formula; symmetry; functional; remark; ΔH_mix relative to KMgF3 (Pm-3m) and KCaF3 (Pm-3m) [meV per atom]
K2CaMgF6; Fm-3m; TPSS; doubtful: it includes the strain energy of another functional's geometry; -3.019